Simulation summary

1. amorphous InGaO_x (In/Ga = 1/5), O atom (of a hydroxyl; neighbours Ga at 1.86 Å (which has 5 O), In at 2.26 Å (6 O); H at 0.982 Å; 0.98 Å from the defect) at interstitial H (charge +1; as a hydroxyl; nearest metals Ga at 2.3 Å, Ga at 2.5 Å, Ga at 2.7 Å, In at 2.9 Å and In at 3.1 Å): r2SCAN ΔSCF (remark: a learned potential made the glass; without the cell's charged background, about 0.2 eV higher per unit of positive charge) O 1s chemical shift in binding energy, referenced to the average of all O sites in the defect-free film 0.70 eV
2. anatase TiO2 in I41/amd, Ti-site Co, charge 0, spin 1/2, about C2v symmetry, nucleus: O with 1 Co at 1.88 Å and 2 Ti at 1.94 to 2.00 Å, 1.88 Å from the atom with the most spin, mean of 2 alike: DD-PBE0 on HSE06 geometries (remark: a lower, rearranged state exists) ¹⁷O A_iso -7.48 MHz, ¹⁷O dipolar hyperfine coupling T (A∥ = a_iso + 2T) -6.78 MHz, CQ(¹⁷O) -5.80 MHz, integrated spin magnetization in the atom's Voronoi volume 0.020 electrons
3. second transition state in the aqueous cleavage of the Si-Si bond of SiH(OSiH3)2-SiH3 (a cluster model of silicon's native oxide) by water (helped by NH3), 3 further explicit waters, etchant at 1 mol/L, associative path; at this point: Si-Si breaks: B3LYP-D4/C-PCM Si(central)–Si(leaving) bond length 2.988 Å, abs(ν_imag) 127 cm⁻¹
4. gaseous AlCl2(OPh), name: dichloro(phenoxo)aluminium: G0W0@ωB97X-D3(BJ)//ωB97X-D3(BJ) (remark: not checked against measurements) EB of occupied level 8 (numbered from the HOMO, degenerate levels grouped) 13.9 eV, EB of occupied level 9 (numbered from the HOMO, degenerate levels grouped) 14.5 eV, EB of occupied level 10 (numbered from the HOMO, degenerate levels grouped) 14.7 eV, EB of occupied level 11 (numbered from the HOMO, degenerate levels grouped) 14.8 eV, EB of occupied level 12 (numbered from the HOMO, degenerate levels grouped) 15.3 eV, EB of occupied level 13 (numbered from the HOMO, degenerate levels grouped) 15.8 eV